Computed values

* Sr-Pt-Cd compound SrPt2Cd4 in P42/mnm: DFT-r2SCAN crystallographic density D_x 10.03 g/cm³, formation energy ΔE_cp relative to the most competing phases -27 meV atom⁻¹, E_coh 3.02 eV per atom, N(E_F) 0.32 per eV per atom
* magnesium technetium boride (MgTcB4) in Pbam: a learned potential, Reuss's bound at 300 K, on a structure that the potential relaxed and DFT didn't Reuss bulk modulus at 300 K from a machine-learning interatomic potential 204.3 GPa
* beryllium vanadium oxide (BeV2O6) in C2: DFT-r2SCAN electronic contribution to the dielectric constant from r2SCAN 4.52
* scandium zinc carbide (Sc3ZnC) in Pm-3m: DFT (LDA) volume per atom 17.1 Å^3/atom
* Pt-Zn compound Pt7Zn in Fm-3m: DFT-r2SCAN magnetic moment per atom 0.00 μB per atom
* L12 NbRu3: DFT-PBEsol maximum-to-minimum directional resistivity ratio 1.00, ρ_el-ph (T = 300 K, lowest-resistivity direction) 12.22 μΩ·cm, resistivity of a square wire of width 8 nm at 300 K 18.7 μΩ·cm
* delta-Ni2Al3 in P-3m1: DFT-PBEsol ρ_el-ph (T = 300 K, lowest-resistivity direction) 4.72 μΩ·cm, maximum-to-minimum directional resistivity ratio 1.40, electron-phonon resistivity at 77 K in the Ziman approximation 0.44 μΩ·cm, relative temperature coefficient of the electron-phonon resistivity, d(ln ρ)/dT, at 300 K 0.41 % per K, Drude transport lifetime τ_tr at T = 300 K 32.6 fs, Drude plasma frequency ω_p from PBEsol 5.36 eV
* barium zinc oxide (BaZnO2) in P3121: DFT-r2SCAN electronic contribution to the dielectric constant from r2SCAN 3.89
* Sn3SeS2 in P213: DFT-r2SCAN calculated band gap 1.71 eV
* barium lead tungsten oxide (Ba2PbWO6) in R-3: DFT-r2SCAN magnetic moment per atom 0.00 μB per atom
* lithium calcium iron nitride (LiCaFeN2) in C2/m: DFT-r2SCAN DOS effective mass of electrons m_de 6.95 mₑ, lightest principal electron mass 0.97 mₑ, largest principal value of the conduction-band effective mass tensor 6.60 mₑ, CB to CB+1 separation ΔE at the CBM k-point 0.16 eV, DOS effective mass m_d* for holes 5.41 mₑ, m_h* along the lightest direction 1.00 mₑ
* Rb3LuGe3O9 in P1: DFT-r2SCAN magnetic moment per atom 0.00 μB per atom